MoOBr₃* → MoBr₃* + O* on the Si-terminated Mo₅Si₃(110) surface by RPBE//rev-vdW-DF2 (remark: this method puts whole depositions too far uphill) -> reaction energy E_rxn, non-interacting separate adsorbates -1.19 eV
amorphous-phase LaAlO₃, reaction Al-O + H2 → Al-H + H-O of one molecule with one Al-O bond, local geometry of one site picked for a low-energy final state: 1.71 Å bond from the attacked Al (4 O ligands) to the leaving O (bound to 1 Al and 2 La, angles to the bond 128° and 130°) by r2SCAN on r2SCAN+rVV10 geometries (remark: the same calculation in r2SCAN+rVV10 missed its lab check on reaction energies; a learned potential made the glass; other bonds change too; the search is unsure in glasses with a metal; the molecule splits at another bond first; the attacked bond doesn't fully break) -> product-state energy with the free molecule plus empty glass as the zero of energy (negative = more stable) 0.08 eV